DFT results

O dangling bond (backed by one Si) with F in place of the O near the interface of SiO2 on Si0.75Ge0.25(001) strained to Si, in the amorphous SiO2, 5.4 Å away from interface 1 by hybrid DFT (HSE06) (remark: one site in one model; not checked against measurements) → passivation reaction energy (negative = exothermic) with F2 and O2 molecules as reservoirs, E_F at mid-gap of Si0.75Ge0.25 -2.98 eV